## tetragonal CrSi<sub>2</sub> (I4/mmm, No. 139), (110) face, 6.5 Å thin film
GGA-PBE results
remark: doubtful
density of states within about 0.2 eV of the Fermi energy: 0.936 states/eV per atom

## B2 NiAl (Pm-3m), (110) surface, 8.2 Å film
r²SCAN results
density of states within about 0.2 eV of the Fermi energy: 0.522 states/eV per atom

## orthorhombic AlGaScTa (Pmm2, No. 25), (110) face, 4.7 Å thin film
GGA-PBE results
density of states within about 0.2 eV of the Fermi energy: 0.976 states/eV per atom

## orthorhombic TaW (Cmmm, No. 65), (010) face, 13.8 Å thin film
GGA-PBE results
density of states within about 0.2 eV of the Fermi energy: 0.866 states/eV per atom

## A15 Ta
PBE+rVV10L results
density of states within about 0.2 eV of the Fermi energy: 0.963 states/eV per atom

## LiMoC2 (R-3m), (11-20) surface, 9.2 Å film
DFT-LDA results
density of states within about 0.2 eV of the Fermi energy: 0.400 states/eV per atom

## monoclinic GeSiTi (C2/c, No. 15), (001) face, 10.7 Å thin film
RPBE results
density of states within about 0.2 eV of the Fermi energy: 0.620 states/eV per atom

## cubic MnV (Pm-3m, No. 221)
GGA-PBE results
density of states within about 0.2 eV of the Fermi energy: 0.356 states/eV per atom
average Fermi velocity: 5.090 10⁵ m/s

## monoclinic GeSe<sub>4</sub>Sn (P2/m, No. 10)
DFT-LDA results
remark: doubtful
density of states within about 0.2 eV of the Fermi energy: 0.180 states/eV per atom

## MnP-type WP (Pnma)
GGA-PBE results
density of states within about 0.2 eV of the Fermi energy: 0.395 states/eV per atom

## SrRu2As2 (I4/mmm), (100) surface, 4.2 Å film
GGA-PBE results
remark: doubtful
density of states within about 0.2 eV of the Fermi energy: 0.691 states/eV per atom

## LaMn2Ge2 (I4/mmm), (101) surface, 11.3 Å film
DFT-LDA results
density of states within about 0.2 eV of the Fermi energy: 0.809 states/eV per atom
electron spin polarization in an energy window around E<sub>F</sub>: -18.57 %
maximum atom-resolved spin moment: 2.684 μB

## In2AsBi (P4mm), sheet, 3 layers
r²SCAN results
density of states within about 0.2 eV of the Fermi energy: 0.236 states/eV per atom

## TaN, (10-10) film, about 8 Å thick, with W for the outermost Ta
WC results
density of states within about 0.2 eV of the Fermi energy: 0.732 states/eV per atom

## monoclinic Hf<sub>2</sub>Nb<sub>2</sub>S<sub>10</sub>Zr (Cm, No. 8), nanosheet, 2 monolayers
DFT-LDA results
remark: doubtful
density of states within about 0.2 eV of the Fermi energy: 0.347 states/eV per atom

## orthorhombic AsGaNiPd (Pmn2<sub>1</sub>, No. 31), (010) face, 11.3 Å thin film
GGA-PBEsol results
density of states within about 0.2 eV of the Fermi energy: 0.471 states/eV per atom